Simulation summary

Calculations on C12H11Cl2N5O2 (#2) with hybrid DFT (HSE06) yield a theoretical band gap of 3.83 eV. Calculations on MgRh4SnZn2 (#123) with DFT (r2SCAN) yield a resistivity × MFP, worst axis of 14.4 ×10⁻¹⁶ Ω m². With r2SCAN+rVV10, we obtain for MgSb3 (#63) an orbital-resolved DOS at E_F for Sb 5s (eV⁻¹ per Sb atom) of 0.036 and an orbital-resolved DOS at E_F for Sb 5p (eV⁻¹ per Sb atom) of 0.66. With r2SCAN+rVV10, we obtain for BiSb3Te4Y8 (#166) (remark: metallic, and in good metals electrons carry most of the heat) a Pugh's ratio B/G of 1.71, a compressional wave velocity of 4.29 km/s, a transverse sound velocity of 2.46 km/s, a mean sound velocity v_m of 2.73 km/s, a Debye temperature of 263 K and a minimum lattice contribution to the thermal conductivity of 0.54 W/(m·K).